{"formula": "InGaTiF6", "sg": "C2", "xc": "HSE06", "calculated band gap [eV]": 2.85}
{"formula": "LaCdPO", "sg": "R-3m", "xc": "HSE06", "calculated direct band gap [eV]": 2.20, "calculated band-gap energy (incl. SOC) [eV]": 2.10}